First-principles data

HSE06 (partly with r²SCAN force constants) + T-matrix and Boltzmann transport gives Mo_Si in 4H-SiC (polytype 4H, cubic (k) Si site, charge state +2, N_def = 1E20 cm^-3, carrier scattering of phonons omitted) (remark: the same calculation in r2SCAN missed its lab check on dopants that give free carriers; the defect's scattering is probably a little low; from a small supercell, whose images affect the defect strongly) a lattice thermal conductivity perpendicular to the c axis at room temperature of 183 W/(m·K) and a c-axis lattice thermal conductivity κ_L at room temperature of 158 W/(m·K).